Simulation summary

Ba<sub>2</sub>P<sub>2</sub>TeO<sub>9</sub> (space group #2) by r²SCAN → electron mass (along [1−10]) 0.95 m_e, electron mass (at 4° from [110]) 1.7 m_e
Sc8Si3AsTe4 (space group R-3m) by r²SCAN → colour CIELAB (L*) 69, colour CIELAB (a*) 6, colour CIELAB (b*) 1, colour CIELAB (C*) 6
K<sub>2</sub>Ag<sub>2</sub>TeSe<sub>4</sub> (space group #12) by r²SCAN+rVV10 → absorption of a small sphere in water (400 to 700 nm) 12 μm²/μm³, absorption of a small sphere in water (700 to 1350 nm) 1.2 μm²/μm³
Li<sub>4</sub>TcH<sub>6</sub> (space group #15) by r²SCAN shifted to the HSE06 gap → calculated onset above band gap 0.10 eV, onset of direct absorption at 10 per μm 1.83 eV, direct absorption at 589 nm 30 per μm, efficiency of an ideal solar cell 0.5 μm thick by direct absorption 20.0 %
BaPtP (space group #198) by r²SCAN → colour CIELAB (L*) 70, colour CIELAB (a*) -3, colour CIELAB (b*) 0.00, colour CIELAB (C*) 3
Li<sub>6</sub>Bi<sub>2</sub>O<sub>7</sub> (space group #14) by r²SCAN → plasma frequency 0.81 eV, rms Fermi velocity 3.54 ×10⁵ m/s, resistivity times mean free path 285 ×10⁻¹⁶ Ω m², lowest plasma frequency 0.28 eV, highest plasma frequency 1.26 eV, resistivity times mean free path along best axis 125 ×10⁻¹⁶ Ω m²
Cs2CaAg2(SCN)6·2H2O (space group P21/c) by r²SCAN+rVV10 shifted to the HSE06 gap → onset of direct absorption at 1 per μm 4.67 eV, calculated onset above band gap 0.23 eV, onset of direct absorption at 10 per μm 4.90 eV, direct absorption at 589 nm 0.00 per μm, efficiency of an ideal solar cell 0.5 μm thick by direct absorption 0.0 %
In2SnTeO8 (space group Cmmm) by r²SCAN → hole mass (along a) 1.3 m_e, hole mass (along c) 2.1 m_e, hole mass (along b) 2.4 m_e
Ca<sub>5</sub>Rh<sub>12</sub>Ga<sub>7</sub> (space group #166) by r²SCAN → unscreened plasma energy of free electrons 3.18 eV, least unscreened plasma energy over polarisations 2.77 eV, lowest plasmon 11.56 eV, plasmonic quality −ε1/ε2 at 633 nm 0.52, sunlight absorbed by an opaque piece 35 %, daylight through a 10 nm film 27 %
ZrMnCoSi<sub>2</sub> (space group #119) by r²SCAN → electrons per atom (filled shells, Zr 4d) 3.2, band centre from the Fermi level (filled shells, Zr 4d) -2.68 eV, electrons per atom (filled shells, Mn 3d) 5.8, band centre from the Fermi level (filled shells, Mn 3d) -2.99 eV, electrons per atom (filled shells, Co 3d) 7.9, band centre from the Fermi level (filled shells, Co 3d) -2.34 eV
Rb<sub>3</sub>SrNp<sub>2</sub>O<sub>9</sub> (space group #164) by r²SCAN → sizes of spin moments (with spin-orbit coupling, Np) 0.47 μB
PdReCl<sub>6</sub> (space group #12) by r²SCAN+rVV10 → formation energy -0.8 eV per atom